Crystal & Case & Functional & Remark & Energy change of the surface reaction, each species adsorbed on its own [eV] \\
\hline
elementary step HCOOH* → HCO* + OH* on Ir(111) at an Cl precoverage of 7.8 nm⁻² & 1.03 nm² surface supercell & RPBE//rev-vdW-DF2 & not checked against measurements; the layer rearranges into a higher form than its reference, and a lower one may exist; the search may have missed a lower arrangement of the layer & 1.51 \\